{"formula": "SiH3⁺ + Ge(SiH3)3 + 2e⁻ fragmentation channel of gas-phase Ge(SiH3)4 under electron impact", "xc": "PBE0-D3(BJ)//ωB97X-D3(BJ)", "remark": "not checked against measurements", "minimum energy thermochemically required for the reaction at 0 K [eV]": 11.15}
{"formula": "the gas-phase ion-pair formation e⁻ + ZnH(OEt) → ZnH⁻ + OEt⁺ (rearranged) + e⁻", "xc": "ωB97M-V//ωB97X-D3(BJ)", "remark": "not checked against measurements", "minimum energy thermochemically required for the reaction at 0 K [eV]": 9.11}